Simulation summary

RPBE on rescaled r2SCAN geometries predicts that a self-supporting film (orientation (111), thickness 3.11 nm) of Ir in Fm-3m, cubic (14 atomic layers, with 7.8 F atoms/nm² adsorbed in an ordered layer on the top face) (remark: not checked against measurements) has an adsorption energy per F atom (against ½ F2, negative if bound, without zero-point energy) of -2.13 eV.